DFT results

crystal; space group; case; experimental value; theory; remark; result
YAgSe2; R-3m; -; -; r²SCAN; doubtful; harmonic mean of the directional hole effective masses 0.328 m₀
monoclinic magnesium tantalum nitride Mg2TaN3; #15; -1.5% strain applied along the [010] axis; -; LDA; -; harmonic mean of the directional hole effective masses 0.596 m₀
tetragonal calcium molybdenum oxide CaMoO4; #88; P = 16 GPa; -; GGA-PBEsol; doubtful; harmonic mean of the directional hole effective masses 2.521 m₀
trigonal mercury zirconium fluoride HgZrF6; #163; -; -; GGA-PBEsol; doubtful; harmonic mean of the directional hole effective masses 2.366 m₀
beta-Li3TaO4; C2/c; -; -; GGA-PBEsol; doubtful; harmonic mean of the directional hole effective masses 1.819 m₀
MgZn3O4; Pmc21; +3% shear strain between [010] and [001]; -; r2SCAN+D4; -; "harmonic mean of the directional hole effective masses 0.882 m₀; E_strained − E_unstrained 1.433 meV per atom; shear stress 1.278 GPa"
Ba2GaO3Br; P4/nmm; -; -; GGA-PBEsol; -; harmonic mean of the directional hole effective masses 1.828 m₀
triclinic C51H33Cl3O4S4; #1; P = 2 GPa; -; LDA; -; harmonic mean of the directional hole effective masses 4.004 m₀
rhombohedral sodium lithium gold carbide Na2LiAu3C6; #155; -; -; AM05; -; harmonic mean of the directional hole effective masses 0.885 m₀
monoclinic lead magnesium zinc sulfide Pb2MgZnS4; #6; -; -; LDA; -; harmonic mean of the directional hole effective masses 0.883 m₀
monoclinic SnGe3O8; #12; -; -; GGA-PBEsol; -; harmonic mean of the directional hole effective masses 1.331 m₀
tetragonal vanadium cobalt iridium silicide V2CoIrSi2; #115; -; -; r²SCAN; -; harmonic mean of the directional hole effective masses 0.561 m₀
triclinic C26H12S8; #2; -; -; rVV10; doubtful; harmonic mean of the directional hole effective masses 1.224 m₀
InGaAl6As8; Cm; -; -; r²SCAN; -; harmonic mean of the directional hole effective masses 0.278 m₀
tetragonal MgSbAlTe4; #82; -; -; mTASK; -; harmonic mean of the directional hole effective masses 0.412 m₀
Al2S3; Cm; on the lattice of Ga2S3; -; GLLB-SC; doubtful; harmonic mean of the directional hole effective masses 1.288 m₀
C16H30Si2; P-1; at 2 GPa; -; rVV10; doubtful: two programs disagree under rVV10; harmonic mean of the directional hole effective masses 2.687 m₀
tetragonal calcium aluminum sulfide CaAl2S4; #97; uniaxial strain ∥ [100]: +1.6%, transverse dimensions constant; -; GGA-PBEsol; doubtful; harmonic mean of the directional hole effective masses 1.123 m₀
monoclinic PbBeMgGeAs4; #5; -; -; r²SCAN; -; harmonic mean of the directional hole effective masses 0.146 m₀
monoclinic HfSn2Se5S; #8; -; -; r2SCAN+rVV10; doubtful; harmonic mean of the directional hole effective masses 0.380 m₀
CdSnBr6; R-3; -; -; vdW-DF-cx; -; harmonic mean of the directional hole effective masses 0.559 m₀
Ag2AlGaTe4; I-4; -; -; PBEsol+D3; -; harmonic mean of the directional hole effective masses 0.185 m₀
monoclinic SnGeSi4N8; #6; +0.5% strain applied along the [100] axis; -; GGA-PBEsol; doubtful; harmonic mean of the directional hole effective masses 1.426 m₀
rhombohedral Al5In2P3As4; #160; P = 1 GPa; -; SCAN; -; harmonic mean of the directional hole effective masses 0.275 m₀
trigonal TaBa5Sb3O15; #156; -; -; GGA-PBEsol; -; harmonic mean of the directional hole effective masses 1.451 m₀
CaSO; Imm2; -; -; r2SCAN+D3(BJ)-ATM; -; harmonic mean of the directional hole effective masses 1.202 m₀
tetragonal lithium gallium sulfide LiGaS2; #122; -; -; r²SCAN; -; "harmonic mean of the directional hole effective masses 0.628 m₀; polycrystalline shear modulus in the Voigt-Reuss-Hill approximation 23.56 GPa; polycrystalline Young's modulus (Hill) 60.82 GPa; elastic constant C11 69.07 GPa; elastic constant C12 30.19 GPa"
SnSe; P21/m; -1% uniaxial strain along [100]; unstrained SnSe (orthorhombic, distorted NaCl, Pnma): hole mass = 0.15 m_e; r2SCAN+rVV10; -; "harmonic mean of the directional hole effective masses 0.124 m₀; E_strained − E_unstrained 0.127 meV per atom; uniaxial stress (+ tensile, − compressive) -0.148 GPa"
monoclinic Sr2GeO2Te2; #12; -; -; GGA-PBEsol; -; harmonic mean of the directional hole effective masses 0.342 m₀
monoclinic C10H18; #14; P = 1 GPa; -; SCC-DFTB+LJ (tight binding); doubtful; harmonic mean of the directional hole effective masses 5.099 m₀
Cd5Zn2Se7; R3m; +1.5% biaxial strain in the (0001) plane, other dimensions held; -; GGA-PBEsol; -; "harmonic mean of the directional hole effective masses 0.170 m₀; E_strained − E_unstrained 3.789 meV per atom; average in-plane stress (tensile positive) 1.716 GPa"
Ruddlesden-Popper Sr2TiO4; I4/mmm; +4.5% uniaxial strain along [110]; -; GGA-PBEsol; doubtful; harmonic mean of the directional hole effective masses 1.548 m₀